DFT results

Crystal & Space group & Functional & Volume per atom [Å3/atom] \\
\hline
orthorhombic NaLiSn$_2$S$_5$ & C222$_1$, orthorhombic & r²SCAN & 26.0 \\